Simulation summary

crystal	space group	theory	result
VMoCr2	F-43m	r²SCAN	average Bader volume of V 11.1 Å³; average Bader volume of Mo 17.9 Å³; average Bader volume of Cr 12.7 Å³
Zr₃Rh₄Ge₂Si₂	#71	r²SCAN	average Bader volume of Zr 13.8 Å³; average Bader volume of Rh 17.9 Å³; average Bader volume of Ge 19.3 Å³; average Bader volume of Si 12.1 Å³
SrLa₂YRu	#123	r²SCAN	average Bader volume of Sr 28.8 Å³; average Bader volume of La 36.3 Å³; average Bader volume of Y 36.9 Å³; average Bader volume of Ru 40.0 Å³
Pt₇InGe₂	#139	r²SCAN	average Bader volume of Pt 18.5 Å³; average Bader volume of In 13.0 Å³; average Bader volume of Ge 10.7 Å³
Ba3LaS4	Cmmm	r2SCAN+rVV10	average Bader volume of Ba 27.5 Å³; average Bader volume of La 23.3 Å³; average Bader volume of S 34.1 Å³
La2MoO6	C2/c	r²SCAN	average Bader volume of La 18.3 Å³; average Bader volume of Mo 9.6 Å³; average Bader volume of O 14.5 Å³
Sr₂BiBr	#166	r2SCAN+rVV10	average Bader volume of Sr 22.1 Å³; average Bader volume of Bi 58.8 Å³; average Bader volume of Br 44.8 Å³
Rb₂ThSnTe₄	#10	r2SCAN+rVV10	average Bader volume of Rb 30.2 Å³; average Bader volume of Th 24.6 Å³; average Bader volume of Sn 26.4 Å³; average Bader volume of Te 50.0 Å³
Zr2Co3	Cmce	r²SCAN	average Bader volume of Zr 14.6 Å³; average Bader volume of Co 15.9 Å³
lithium thioantimonite (Li₃SbS₃)	#33	r²SCAN	average Bader volume of Li 3.8 Å³; average Bader volume of Sb 25.1 Å³; average Bader volume of S 33.8 Å³
Rb₄Mg₃H₁₀	#64	r²SCAN	average Bader volume of Rb 28.4 Å³; average Bader volume of Mg 5.9 Å³; average Bader volume of H 15.1 Å³
SrLaIn	#156	r²SCAN	average Bader volume of Sr 23.4 Å³; average Bader volume of La 31.0 Å³; average Bader volume of In 51.9 Å³
EuPdZn	#62	r²SCAN	average Bader volume of Eu 20.0 Å³; average Bader volume of Pd 25.1 Å³; average Bader volume of Zn 17.7 Å³
RbSr₂NpO₆	#14	r²SCAN	average Bader volume of Rb 25.7 Å³; average Bader volume of Sr 18.1 Å³; average Bader volume of Np 13.3 Å³; average Bader volume of O 16.7 Å³
iron(III) selenate (Fe₂(SeO₄)₃)	#14	r2SCAN+U	average Bader volume of Fe 7.6 Å³; average Bader volume of Se 8.1 Å³; average Bader volume of O 15.7 Å³
CoNiIrGa	F-43m	r²SCAN	average Bader volume of Co 10.9 Å³; average Bader volume of Ni 10.3 Å³; average Bader volume of Ir 18.2 Å³; average Bader volume of Ga 10.5 Å³
K₂EuNb₆F₁₈	#148	r²SCAN	average Bader volume of K 20.2 Å³; average Bader volume of Eu 18.6 Å³; average Bader volume of Nb 12.4 Å³; average Bader volume of F 15.1 Å³
Ca4PdCu3	Pmm2	r²SCAN	average Bader volume of Ca 15.9 Å³; average Bader volume of Pd 34.5 Å³; average Bader volume of Cu 30.2 Å³
C16H26Cl2CoN2O2	P-1	r2SCAN+rVV10	average Bader volume of N 12.6 Å³; average Bader volume of H 5.8 Å³; average Bader volume of Co 9.9 Å³; average Bader volume of C 10.3 Å³; average Bader volume of O 12.9 Å³; average Bader volume of Cl 30.2 Å³
C₁₈H₄F₁₀O₆	#41	r2SCAN+rVV10	average Bader volume of C 8.0 Å³; average Bader volume of H 5.1 Å³; average Bader volume of O 15.2 Å³; average Bader volume of F 15.6 Å³
YPd₄GaAl₂	#166	r²SCAN	average Bader volume of Y 15.7 Å³; average Bader volume of Pd 22.6 Å³; average Bader volume of Ga 11.3 Å³; average Bader volume of Al 8.4 Å³
RuSnSb₆	#12	r2SCAN+rVV10	average Bader volume of Ru 20.0 Å³; average Bader volume of Sn 25.0 Å³; average Bader volume of Sb 30.1 Å³
Ag₃BiCd₂O₆	#12	r²SCAN	average Bader volume of Ag 22.4 Å³; average Bader volume of Bi 12.8 Å³; average Bader volume of Cd 14.5 Å³; average Bader volume of O 13.2 Å³
ScMgPt₂Ga₄	#38	r²SCAN	average Bader volume of Sc 11.4 Å³; average Bader volume of Mg 6.3 Å³; average Bader volume of Pt 25.7 Å³; average Bader volume of Ga 16.6 Å³